[r2SCAN+U+rVV10] NiN₂O₆ (space group P2₁/c, no. 14): mass per unit volume = 3.31 g/cm^3, energy above the convex hull of competing phases = 5 meV atom⁻¹
[HSE] Be₂SeS (space group Pna2₁, no. 33): calculated band gap = 4.31 eV
[r2SCAN+U] tetragonal perovskite SnTiO₃ (space group P4mm, no. 99): ΔHf = -2.47 eV/atom
[r²SCAN] Cu₁₄Ni₁₅TiH₁₆ (space group P4, no. 75): calculated band gap = 0.00 eV
[r²SCAN] CuAu-type PtNi(201) slab: E_surf = 2.01 J/m²
[HSE06+D3] BeZnTeSe (space group R3m, no. 160): ΔHf = -0.66 eV/atom
[r2SCAN+rVV10] VCuTl₂Se₄ (space group Fddd, no. 70), neutral Cu vacancy: change in total cell magnetization due to one vacancy = 0.00 μ_B
[r²SCAN] RuMgBaLiSi (space group P4/nmm, no. 129): atomic volume = 23.8 A^3/atom
[r2SCAN+rVV10] CoNdSi(001) slab (space group P4/nmm, no. 129), no spin: work function Φ = 2.87 eV
[r2SCAN+U] angelellite (Fe₄O₁₁As₂): magnetic moment = 0.00 μB per atom
[r²SCAN] Th₂BiO₂(102) slab (space group I4/mmm, no. 139): work function Φ = 2.81 eV
[HSE] LiZnSb (space group F-43m): calculated band gap = 1.14 eV
[r2SCAN+rVV10] Ba2Sr2In2N (space group I41/amd) (remark: the magnetic order is undecided): magnetic moment = 0.09 μB per atom
[G0W0@r2SCAN] Nd₅LiS₈ (space group I4̄, no. 82) (remark: 4f levels left out): smallest vertical quasi-particle gap at the G₀W₀ level with an r²SCAN reference = 3.18 eV, r2SCAN-based G0W0 direct–fundamental gap difference = 0.00 eV
[r²SCAN] BeNi₃Si₂ (space group P2₁2₁2₁, no. 19), H interstitial defect: binding energy of a single interstitial H atom = -1.06 eV, volume change on inserting one H atom = 3.2 Å3, M_tot(host cell + one H atom) − M_tot(host cell) = 0.00 μ_B
[r2SCAN+rVV10] CaLa4O2N3 (space group R-3m), (10-14) surface: E_surf = 1.19 J/m²